Calculations on CuBO2 [Cc] with HSE06 yield a calculated VBM–CBM gap of 3.22 eV. With HSE06, we obtain for Pb₂AlSbO₆ [R3m] a calculated VBM–CBM gap of 3.42 eV.